Sr_Pb at the 90° head-to-tail (101) DW in tetragonal PbTiO3, net defect charge 0, site x = 0, y = 0, z = 0 in the nonpolar parent's cell, 89 Å² of domain boundary per defect
functional: r2SCAN+rVV10
shortest bond length of Sr at its most favourable position at the domain wall: 2.61 Å
net atomic charge of Sr from Bader analysis, most stable site at the DW: 1.64 e
distance from Sr to its nearest bonded neighbor in the preferred domain: 2.60 Å
AIM charge of Sr (Bader partitioning) in the domain of lowest energy: 1.64 e

Sr substituting for Hf at the 180° domain wall on (010) in ferroelectric orthorhombic (Pca2_1) HfO2, defect at (0, 0, 0) of the nonpolar prototype cell, charge state -2, one per 106 Å² of a Pbca-type wall that reverses the tetragonal pattern and keeps polar-layer registry
functional: r2SCAN+rVV10
shortest bond length of Sr at its most favourable position at the domain wall: 2.26 Å
net atomic charge of Sr from Bader analysis, most stable site at the DW: 1.58 e
distance from Sr to its nearest bonded neighbor in the preferred domain: 2.25 Å
AIM charge of Sr (Bader partitioning) in the domain of lowest energy: 1.58 e